First-principles data

Within DFT (PBEsol), neutral v_Ti (site 4 of 4) in Ti2CuAl intermetallic (P3m1) (vs. pure elements, 32 atoms/cell) is found to have a defect formation energy of 1.42 eV.
Within r2SCAN+D3(BJ)-ATM, neutral Zn_P in SrCaZnPAs (Cmc21) (periodic cell with 30 atoms) is found to have a net spin magnetization integrated over the cell of 1 Bohr magnetons.
A 2D form of manganese disulphide (R-3m) (4-layer-thick film) was studied in r2SCAN+rVV10, where its IP equals 5.98 eV.
Within r2SCAN+rVV10, the (100) surface plane of CsAg3Se2 (cesium silver selenide) (C2/m) (22.8 Å thick) is found to have an IP of 3.94 eV.
Within optB86b-vdW, a 2D form of WMoSSe3 (P21/m) (2-layer-thick film) is found to have a conduction band minimum below the vacuum level of 3.84 eV.
Ba8Rh3Ag intermetallic (R-3m) was studied in rev-vdW-DF2, where its density of states within about 0.4 eV of the Fermi energy equals 0.640 states/eV per atom.
Within DFT (r2SCAN), neutral Pd_In in Sc4Pd3In intermetallic (R-3m) (periodic cell with 32 atoms) is found to have an average outward displacement of the defect's nearest neighbors of -0.026 Å and a greatest distance moved by any host atom of 0.119 Å.
Within DFT (PBEsol), Pd4Ga3Ge (palladium gallium germanide) (R3) is found to have a density of states within about 0.4 eV of the Fermi energy of 0.237 states/eV per atom.
Within DFT (LDA), the (110) surface of Mo4Cr (I4/m) (14.6 Å film) is found to have a workfunction of 4.29 eV.
A neutral F vacancy (site 3 of 3) in CsY2F7 (Cmmm) (40-atom cell, from the pure elements) was studied in SevenNet-l3i5 (machine-learned potential), where its defect formation energy equals 4.40 eV.
Within PBEsol+D3, the (001) surface of monoclinic NaSbS2 (C2/c) (14.2 Å film) is found to have a conduction band minimum below the vacuum level of 3.90 eV.
Within DFT (r2SCAN), PbSnSTe (C2/m) (remark: doubtful: the cell's symmetry or starting geometry may have kept it from a lower structure) is found to have a lattice parameter along the a axis of 7.562 Å, a mass per unit volume of 6.869 g/cm3 and an average nearest-neighbor distance of 3.042 Å.
Zr8Al2C3N3 (P-3m1) was studied in DFT (r2SCAN), where its lattice parameter along the a axis equals 3.299 Å and its c-axis length equals 25.03 Å.
SrLaCa2Au4Ga4 (C2/m) was studied in SevenNet-0 (machine-learned potential), where its S-wave velocity of the polycrystalline material equals 1.405 km/s and its elastic Debye temperature θD equals 164.6 K.
Ge_As in CuGa3As2Se2 (P-4m2) (on 1 of 8 sublattice sites) was studied in MACE-MPA-0+D3(BJ) (machine-learned potential), where its energy of substitution equals 0.81 eV.
the molybdenum(IV) oxide (311) surface (Fm-3m) (8.9 Å thick) was studied in DFT (PBEsol), where its calculated bandgap equals 0.00 eV.
Neutral Pt_La in La2Pt4SnSi3 (lanthanum platinum tin silicide) (P-4m2) (periodic cell with 30 atoms) was studied in hybrid DFT (HSE06), where its density of states within about 0.4 eV of the Fermi energy equals 0.353 states/eV per atom.
the Zr6CN2 (10-10) surface (P-31m) (14.7 Å thick) was studied in DFT (PBEsol), where its workfunction equals 3.09 eV.
Within hybrid DFT (HSE06), La_Sr in Sr2Pd4InAs3 (strontium palladium indium arsenide) (C222) (on 1 of 6 sublattice sites) is found to have a density of states within about 0.4 eV of the Fermi energy of 0.427 states/eV per atom.
Within hybrid DFT (HSE06), the (010) surface of VNbO4 (C2/c) (10.0 Å film) is found to have a calculated bandgap of 2.32 eV.
Within DFT (r2SCAN), Mo substituting for Fe in L12 Ni3Fe (Pm-3m) (1 in 8) is found to have a lattice parameter along the a axis of 3.525 Å, an average of the 12 shortest interatomic distances from the doping site of 2.512 Å and a change in average atomic volume of 0.953 %.
Within PBEsol+DMFT, the (010) surface plane of Hf2NiP (hafnium nickel phosphide) (P21/m) (7.1 Å thick) is found to have a max. long-lived d moment (PM state) of 0.063 Bohr magnetons, a largest instantaneous d-shell magnetic moment of 1.055 Bohr magnetons and a quasiparticle mass renormalisation of 1.071.
Within DFT (r2SCAN), the (010) surface plane of Mg5CdS6 (magnesium cadmium sulfide) (C2/m) (11.1 Å thick) is found to have an IP of 5.19 eV.
HfSi2C3 (Imm2) was studied in hybrid DFT (HSE06), where its calculated Eg^dir equals 1.224 eV.
P_O in MgHOF (Pnma) (on 1 of 8 sublattice sites) was studied in DFT (r2SCAN), where its net spin magnetization integrated over the cell equals 1 Bohr magnetons.
Within DFT (r2SCAN), neutral v_Ni in Hf2ZrNi4Si4 (hafnium zirconium nickel silicide) (C2/m) (vs. pure elements, 33 atoms/cell) is found to have a defect formation energy of 2.14 eV.
Within DFT (PBEsol), NbV3Mo2Si2 (niobium vanadium molybdenum silicide) (Pmm2) is found to have a volume of 13.8 Å3/atom.
Within DFT (r2SCAN), the (001) surface plane of UMn4P2 (uranium manganese phosphide) (P42/mnm) (8.9 Å thick) (remark: doubtful) is found to have a density of states within about 0.2 eV of the Fermi energy of 1.366 states/eV per atom.
Within r2SCAN+rVV10, the (110) surface of Rh4NiIn5 (P4/mmm) (8.8 Å film) is found to have a density of states within about 0.2 eV of the Fermi energy of 0.520 states/eV per atom.
CuAl4 intermetallic (R-3m) was studied in DFT (r2SCAN), where its density of states within about 0.2 eV of the Fermi energy equals 0.348 states/eV per atom.
The (11-20) surface plane of Mg2CdZnSe4 (magnesium cadmium zinc selenide) (P3m1) (4.2 Å thick) was studied in DFT (PBEsol), where its IP equals 6.17 eV.
Neutral v_Sr in SrZn2Al6 intermetallic (P4/mmm) (vs. pure elements, 36 atoms/cell) was studied in AM05 (remark: doubtful: it includes the strain energy of another functional's geometry), where its defect formation energy equals 2.55 eV.